DFT results

Q: What does DFT-PBEsol give for Ca2H3PO6 (P-62m) (+3.6% uniaxial strain along [0001]) (remark: doubtful)?
A: The orientationally averaged effective hole mass (harmonic average) is 4.195 m_0.

Task: estimate the DFT-r2SCAN result for Al6AsSb5 (Cm).
Answer: orientationally averaged effective hole mass (harmonic average) 0.220 m_0

Q: What does DFT (LDA) give for Mo₂S₃Se (P3m1, no. 156) (under biaxial strain of +1.5% in the (0001) plane)?
A: The orientationally averaged effective hole mass (harmonic average) is 0.677 m_0.

Task: estimate the DFT-PBEsol result for Tl₂BrCl (P4/mmm, no. 123) (remark: doubtful).
Answer: orientationally averaged effective hole mass (harmonic average) 0.318 m_0

Task: estimate the GLLB-SC result for PbCdS2 (P3m1) (at 1 GPa) (remark: doubtful).
Answer: orientationally averaged effective hole mass (harmonic average) 0.834 m_0

Q: What does DFT-PBEsol give for a 2D sheet of CdTeMoO₆ (remark: doubtful)?
A: The orientationally averaged effective hole mass (harmonic average) is 4.511 m_0.

Q: What does DFT (LDA) give for In₃Ga₃S₂Se₄ (Cm, no. 8) (-3% [100] uniaxial strain, lateral dimensions fixed)?
A: The orientationally averaged effective hole mass (harmonic average) is 0.130 m_0, the energy relative to the unstrained structure is 3.276 meV/atom and the stress along the uniaxial loading direction (positive for tension) is -1.551 GPa.

Q: What does DFT-r2SCAN give for Ga2O3 (Pna21) (on the lattice of Al2O3) (remark: doubtful)?
A: The orientationally averaged effective hole mass (harmonic average) is 1.968 m_0.